Task: estimate the r2SCAN result for ZnSrLi2F6 (#146).
Answer: hole mass (in the ab plane) 24 m_e and hole mass (along c) 18 m_e

Q: What does r2SCAN give for orthorhombic manganese germanium nitride?
A: The hole mass (along c) is 0.71 m_e, the hole mass (along b) is 3.6 m_e and the hole mass (along a) is 8.2 m_e.

Task: estimate the r²SCAN+rVV10 result for LaOI (P4/nmm).
Answer: hole mass (in the ab plane) 0.96 m_e and hole mass (along c) 1.6 m_e

Task: estimate the r²SCAN+rVV10 result for tungsten oxytetrafluoride (WOF4) (#79).
Answer: hole mass (along c) 2.3 m_e

Q: What does r2SCAN give for ordered Hg0.5Zn0.5O (#166)?
A: The hole mass (in the ab plane) is 1.5 m_e and the hole mass (along c) is 1.0 m_e.

Task: estimate the r²SCAN+U result for MnSO4 (Cmcm).
Answer: hole mass (along a) 3.5 m_e, hole mass (along b) 4.6 m_e and hole mass (along c) 14 m_e

Task: estimate the r²SCAN+rVV10 result for MnGeS3 (P21/c).
Answer: hole mass (along c) 1.2 m_e and hole mass (along b) 2.2 m_e

Task: estimate the r²SCAN+rVV10 result for In2Na2GeS6 (#9).
Answer: hole mass (at 3° from [101]) 0.65 m_e, hole mass (at 3° from [10−1]) 8.3 m_e and hole mass (along b) 17 m_e

Q: What does r²SCAN+rVV10 give for MgBi2S4 (#166)?
A: The hole mass (in the ab plane) is 1.1 m_e and the hole mass (along c) is 0.65 m_e.

Q: What does r²SCAN+rVV10 give for MgTlCs2Cl5 (#71)?
A: The hole mass (along b) is 0.89 m_e, the hole mass (along a) is 5.1 m_e and the hole mass (along c) is 16 m_e.

Task: estimate the r2SCAN result for Hf2PuCa3N6 (#12).
Answer: hole mass (at 26° from [101]) 0.24 m_e, hole mass (along b) 0.63 m_e and hole mass (at 15° from [10−1]) 2.8 m_e

Task: estimate the r2SCAN result for GdBe3As3 (R-3).
Answer: hole mass (in the ab plane) 0.29 m_e and hole mass (along c) 0.63 m_e